First-principles data

## CdAl₄Sb₄S (space group Cm)
r2SCAN results
crystallographic density Dx: 4.31 g/cm³
energy relative to the most stable decomposition products: 72 meV/atom
cohesive energy (E_coh): 3.18 eV per atom

## Na₃AlTe₃ (space group P2₁/c)
the study of doping limits (r²SCAN+rVV10, against HSE06's band edges) results
upper limit of the Fermi level under n-type doping, measured down from the CBM: 0.66 eV
p-type doping limit above the VBM: 0.61 eV
larger of the n-type and p-type doping limits: 0.66 eV